DFT results

formula	case	functional	remark	initial-state In 1s binding-energy shift (relative to its element's mean in the defect-free film) [eV]	initial-state In 1s binding-energy shift (relative to the same atom without the defect) [eV]
amorphous In2O3	In atom (bonded to 6 O; 2.51 Å from the defect) at interstitial H (charge -1; as a hydroxyl; nearest metals In at 2.4 Å, In at 2.5 Å, In at 2.6 Å, In at 2.8 Å and In at 3.1 Å)	r2SCAN	not checked against measurements; a learned potential made the glass; the structure isn't a minimum in HSE06; metals trap two of the electrons, and in HSE06 such forms are almost never as stable as charge +1; includes a lasting rearrangement of the glass; without the cell's charged background, about 0.2 eV higher per unit of positive charge; with the core hole its sign may differ	0.36	0.15
amorphous multicomponent oxide with In, Ga and Zn cations in a mole ratio of 2:1:1	In atom (with a share of the trapped electrons; neighbours O at 2.14, 2.20, 2.26, 2.26 and 2.40 Å; nearest metal Zn at 2.85 Å; 2.25 Å from the defect) at an O vacancy (charge 0; the missing O was bonded to 2 In, 1 Ga and 1 Zn; nearest metals Zn at 1.4 Å, In at 2.3 Å, In at 2.4 Å, Ga at 2.4 Å and Zn at 3.5 Å)	r2SCAN	not checked against measurements; a learned potential made the glass; it may ionize in a larger cell; with the core hole its sign may differ	-0.10	0.10
amorphous In-Zn oxide (In:Zn = 2:1)	In atom (bonded to 6 O; to 5 O without the defect; 2.10 Å from the defect) at an O vacancy (charge +2; the missing O was bonded to 3 In and 1 Zn; nearest metals Zn at 1.9 Å, In at 2.1 Å, In at 2.4 Å, In at 2.9 Å and In at 3.3 Å)	r2SCAN	not checked against measurements; a learned potential made the glass; includes a lasting rearrangement of the glass; without the cell's charged background, about 0.2 eV higher per unit of positive charge; with the core hole its sign may differ	0.12	0.20
amorphous In-Zn-O with In:Zn = 5:1	In atom (bonded to 5 O and 1 H; to 5 O without the defect; 2.34 Å from the defect) at an O vacancy holding two H (charge 0; as two H on metals; the missing O was bonded to 3 In; nearest metals In at 2.0 Å, In at 2.1 Å, In at 2.3 Å, In at 2.8 Å and In at 3.3 Å)	r2SCAN	not checked against measurements; a learned potential made the glass; with the core hole its sign may differ	0.02	-0.10
amorphous In-Ga-Zn oxide (In:Ga:Zn = 3:1:1)	In atom (bonded to 4 O and 1 H; to 5 O without the defect; 1.99 Å from the defect) at an O vacancy holding one H (charge +1; as H on metal; the missing O was bonded to 3 In; nearest metals In at 2.1 Å, In at 2.1 Å, In at 2.1 Å, Ga at 3.5 Å and In at 3.8 Å)	r2SCAN	not checked against measurements; a learned potential made the glass; without the cell's charged background, about 0.2 eV higher per unit of positive charge; with the core hole its sign may differ	0.30	0.23
amorphous In-Ga-Zn oxide (In:Ga:Zn = 10:1:1)	In atom (neighbours O at 2.06, 2.15, 2.20 and 2.23 Å; H at 1.93 Å; nearest metal Zn at 2.95 Å; 1.87 Å from the defect) at an O vacancy holding two H (charge +2; as one H on metal and a hydroxyl; the missing O was bonded to 3 In and 1 Zn; nearest metals In at 1.9 Å, In at 2.3 Å, Zn at 2.6 Å, In at 2.8 Å and In at 3.4 Å)	r2SCAN	not checked against measurements; a learned potential made the glass; without the cell's charged background, about 0.2 eV higher per unit of positive charge; with the core hole its sign may differ	0.37	0.44
amorphous multicomponent oxide with In, Ga and Zn cations in a mole ratio of 4:2:3	In atom (bonded to 6 O; 3.85 Å from the defect) at an O vacancy (charge +2; the missing O was bonded to 3 In and 1 Ga; nearest metals In at 2.0 Å, In at 2.4 Å, In at 2.7 Å, Ga at 2.9 Å and In at 3.2 Å)	r2SCAN	not checked against measurements; a learned potential made the glass; without the cell's charged background, about 0.2 eV higher per unit of positive charge; with the core hole its sign may differ	-0.36	0.11
amorphous multicomponent oxide with In, Ga and Zn cations in a mole ratio of 4:1:1	In atom (bonded to 6 O; 3.82 Å from the defect) at an O vacancy holding one H (charge +1; as H on metal; the missing O was bonded to 4 In; nearest metals In at 2.0 Å, In at 2.1 Å, In at 2.2 Å, In at 2.8 Å and In at 3.7 Å)	r2SCAN	not checked against measurements; a learned potential made the glass; without the cell's charged background, about 0.2 eV higher per unit of positive charge; with the core hole its sign may differ	-0.13	0.44
amorphous multicomponent oxide with In, Ga and Zn cations in a mole ratio of 5:1:3	In atom (bonded to 6 O; 3.36 Å from the defect) at an O vacancy (charge +2; the missing O was bonded to 3 In and 1 Ga; nearest metals In at 2.3 Å, In at 2.3 Å, Ga at 2.5 Å, In at 2.6 Å and In at 3.4 Å)	r2SCAN	not checked against measurements; a learned potential made the glass; without the cell's charged background, about 0.2 eV higher per unit of positive charge; with the core hole its sign may differ	0.07	0.00
amorphous InGaZnO4 of low density (4.75 g/cm³)	In atom (bonded to 5 O; 3.41 Å from the defect) at an O vacancy (charge +2; the missing O was bonded to 2 In and 1 Ga; nearest metals Ga at 1.7 Å, In at 2.5 Å, In at 2.7 Å, Zn at 3.1 Å and In at 3.4 Å)	r2SCAN	not checked against measurements; a learned potential made the glass; without the cell's charged background, about 0.2 eV higher per unit of positive charge; with the core hole its sign may differ	0.35	0.31
amorphous multicomponent oxide with In, Ga and Zn cations in a mole ratio of 1:1:2	In atom (bonded to 4 O and 1 H; to 5 O without the defect; 1.80 Å from the defect) at an O vacancy holding two H (charge 0; as two H on metals; the missing O was bonded to 3 In and 1 Zn; nearest metals In at 2.1 Å, Zn at 2.3 Å, In at 2.5 Å, In at 2.6 Å and Zn at 3.4 Å)	r2SCAN	not checked against measurements; a learned potential made the glass; includes a lasting rearrangement of the glass; with the core hole its sign may differ	0.24	0.03
amorphous In-Ga-O with In:Ga = 1:2	In atom (with a share of the trapped electrons; neighbours O at 2.11, 2.17, 2.19, 2.24 and 2.27 Å; nearest metal In at 2.75 Å; 6.0 Å from the defect) at an O vacancy holding one H (charge -1; as H on metal; the missing O was bonded to 4 Ga; nearest metals Ga at 1.7 Å, Ga at 2.0 Å, Ga at 2.2 Å, Ga at 2.2 Å and Ga at 3.3 Å)	r2SCAN	not checked against measurements; a learned potential made the glass; it may ionize in a larger cell; metals trap two of the electrons, and in HSE06 such forms are almost never as stable as charge +1; without the cell's charged background, about 0.2 eV higher per unit of positive charge; with the core hole its sign may differ	-0.54	-0.38
amorphous In-Zn-O with In:Zn = 1:3	In atom (bonded to 5 O; 3.95 Å from the defect) at interstitial H (charge -1; as H on metal; nearest metals Zn at 1.7 Å, Zn at 1.8 Å, In at 2.7 Å, Zn at 2.7 Å and Zn at 2.9 Å)	r2SCAN	not checked against measurements; a learned potential made the glass; usually not the lowest form at this charge; without the cell's charged background, about 0.2 eV higher per unit of positive charge; with the core hole its sign may differ	0.21	-0.09
amorphous multicomponent oxide with In, Ga and Zn cations in a mole ratio of 2:1:2	In atom (bonded to 6 O; 3.45 Å from the defect) at interstitial H (charge -1; as a hydroxyl; nearest metals Zn at 2.3 Å, Zn at 2.4 Å, In at 2.5 Å, In at 2.7 Å and In at 3.3 Å)	r2SCAN	not checked against measurements; a learned potential made the glass; metals trap two of the electrons, and in HSE06 such forms are almost never as stable as charge +1; includes a lasting rearrangement of the glass; without the cell's charged background, about 0.2 eV higher per unit of positive charge; with the core hole its sign may differ	0.29	-0.13
amorphous multicomponent oxide with In, Ga and Zn cations in a mole ratio of 1:2:1	In atom (bonded to 6 O; 2.72 Å from the defect) at interstitial H (charge +1; as a hydroxyl; nearest metals Ga at 2.4 Å, Zn at 2.7 Å, In at 2.7 Å, Ga at 2.8 Å and In at 3.0 Å)	r2SCAN	not checked against measurements; a learned potential made the glass; without the cell's charged background, about 0.2 eV higher per unit of positive charge; with the core hole its sign may differ	0.06	0.36
amorphous multicomponent oxide with In, Ga and Zn cations in a mole ratio of 5:1:6	In atom (with a share of the trapped electrons; neighbours O at 2.10, 2.16 and 2.23 Å; nearest metal Zn at 2.56 Å; 3.57 Å from the defect) at interstitial H (charge -1; as a hydroxyl; nearest metals In at 2.2 Å, Zn at 2.4 Å, Zn at 2.5 Å, In at 2.5 Å and In at 2.9 Å)	r2SCAN	not checked against measurements; a learned potential made the glass; metals trap two of the electrons, and in HSE06 such forms are almost never as stable as charge +1; includes a lasting rearrangement of the glass; without the cell's charged background, about 0.2 eV higher per unit of positive charge; with the core hole its sign may differ	0.07	-0.12